At the PBEsol on rescaled r2SCAN geometries level, a freestanding 1.77 nm thick membrane with (001) surface orientation, made of tetragonal NbAs (I4$_{1}$md) (12 atomic planes, different top and bottom terminations (top: Nb), ordered array of 8.3 F adatoms per nm² on the upper surface, at 300 K, current flow in the poorer-conducting in-plane ⟨100⟩ direction) (remark: not checked against measurements) shows a width-normalized ballistic conductance at ΔE$_{F}$ = -0.2 eV of 6.87 G₀/nm, a width-normalized ballistic conductance at ΔE$_{F}$ = -0.1 eV of 6.00 G₀/nm, a width-normalized ballistic conductance at ΔE$_{F}$ = +0.1 eV of 4.08 G₀/nm and a width-normalized ballistic conductance at ΔE$_{F}$ = +0.2 eV of 3.63 G₀/nm.
According to r2SCAN-D4//ωB97X-D3(BJ), the gas-phase dissociation InCl(NMe2)2 → In(NMe2)2 + Cl (remark: not checked against measurements) has a bond dissociation energy (BDE) at 0 K of 3.82 eV.
According to transition-state theory on PBE0-D3(BJ), the gas-phase reaction W(NEtMe)6 + H2O → W(NEtMe)5(OH) + HNEtMe (remark: not checked against measurements; the barrier from the reactants' complex may be much higher) has a log10 of the pseudo-first-order rate constant in s⁻¹ at 100 Pa of co-reactant and 200 °C of -19.8, a log10 of the pseudo-first-order rate constant in s⁻¹ at 100 Pa of co-reactant and 300 °C of -16.1 and a log10 of the pseudo-first-order rate constant in s⁻¹ at 100 Pa of co-reactant and 400 °C of -13.5.
At the harmonic transition-state theory on rev-vdW-DF2 level, ScCl$_{3}$* → ScCl$_{2}$* + Cl* on Sc-precovered Al/Sc-terminated Al$_{3}$Sc(111) (10.3 Sc/nm²) (periodic surface cell of 1.16 square nanometres) (remark: this method missed its lab check on clean surfaces' barriers; it may split as it lands; may be too fast, as any rise to the separated fragments isn't counted) shows a decadic logarithm of the forward rate coefficient in s⁻¹ at 200 °C of 8.3, a decadic logarithm of the forward rate coefficient in s⁻¹ at 300 °C of 9.1 and a decadic logarithm of the forward rate coefficient in s⁻¹ at 400 °C of 9.6.